Calculated properties

hybrid DFT (HSE06) gives Ga substituting for Ir in L10 VIr (P4/mmm) (6.25% Ga) a density of electronic states g(E) within roughly 0.4 eV on either side of the Fermi level of 0.560 states/eV per atom.
MACE-MPA-0 (machine-learned potential) gives rhombohedral Zr2Nb2C3 (R-3m) a bulk modulus B_0 of 197 GPa.
DFT-LDA gives B2 MoW a density of electronic states g(E) within roughly 0.4 eV on either side of the Fermi level of 0.557 states/eV per atom, a Voigt–Reuss–Hill shear modulus of 144.0 GPa, a polycrystalline Young's modulus (Hill) of 374.6 GPa, a ν_H of 0.301, a polycrystalline longitudinal sound velocity of 5.747 km s⁻¹ and an aggregate shear-wave velocity V_S of 3.067 km s⁻¹.
DFT (r2SCAN) gives Ba2SiTeS3 (Cc) (remark: doubtful) an orientationally averaged effective hole mass (harmonic average) of 0.639 m₀.
DFT (r2SCAN) predicts that the (1 1 0) surface plane of tetragonal Sr2CaBN3 (P4/mmm) (7.8 Å film) has a VBM depth below vacuum of 2.79 eV.
r2SCAN+SOC predicts that Sb substituting for Si (9-fold site) in NbMoSi (P31m) (1 in 9) has a density of electronic states g(E) within roughly 0.4 eV on either side of the Fermi level of 0.372 states/eV per atom.
DFT (r2SCAN) gives the (0 1 0) surface plane of orthorhombic Cu2GeS3 (Cmc2_1) (9.6 Å film) an E_vac − E_CBM of 4.24 eV.
MACE-MPA-0 (machine-learned potential) predicts that a V(Zr) (q = 0) center (site 2 of 2) in orthorhombic ZrCuGa (Imm2) (24-atom cell, from the pure elements) has an E_f of 2.55 eV.